{"formula": "CdSn3S4", "sg": "Pm-3m", "case": "biaxially strained by -1.6% in the (001) plane", "xc": "revTPSS", "average DOS within approximately ±0.2 eV of the Fermi level [states/eV per atom]": 0.149}
{"formula": "C18H10F3NO6S4", "sg": "P-1", "case": "under an applied pressure of 1 GPa", "xc": "optPBE-vdW", "average electron effective mass [mₑ]": 6.63}
{"formula": "Ni3Mo", "sg": "Pmmm", "xc": "GAM", "lowest optical-branch frequency at the BZ center (negative for an imaginary mode) [cm-1]": 115.0}
{"formula": "AsTe", "sg": "Fm-3m", "case": "-1% strain applied along the [001] axis", "xc": "MACE-MPA-0 (machine-learned potential)", "total energy per atom referenced to zero strain [meV per atom]": 1.168, "uniaxial stress (+ tensile, − compressive) [GPa]": -1.477}